MgZnSSe (space group Cc) by SG4 (remark: doubtful: it includes the strain energy of another functional's geometry) → energy of mixing from Mg2SSe and Zn2SSe in the I-42d structure 9.709 meV/atom